Q: What does DFT (r2SCAN) give for GaTi₇N₂ (Fm-3m)?
A: The volume is 14 Å³ per atom.

Q: What does SOGGA11-X give for indium vanadate-III?
A: The theoretical band gap is 7.0 eV.

Task: estimate the DFT (r2SCAN) result for thallium tin triiodide (R-3) (remark: without LO-TO splitting).
Answer: top optical phonon 115 cm⁻¹

Q: What does PBEsol+D3(BJ) give for Li2CdSnS4 (I-42m) (-1.5% biaxial strain in the (001) plane)?
A: The energy relative to the unstrained cell is 1.701 meV/atom and the mean in-plane stress, positive in tension is -0.833 GPa.

Q: What does DFT (LDA) give for AgPt₂Y (I4/mmm)?
A: The volume is 17 Å³ per atom.

Task: estimate the hybrid DFT (HSE06) result for bismuth oxytelluride (I4/mmm).
Answer: theoretical smallest direct gap 1.717 eV

Q: What does r2SCAN+D3(BJ)+SOC give for AgAu₂Y₃ (P4/mmm)?
A: The energy of formation is -0.8 eV per atom.

Task: estimate the hybrid DFT (HSE06) result for Zn₂CdBe₂Te₅ (I-4m2).
Answer: mean electron mass 0.20 electron masses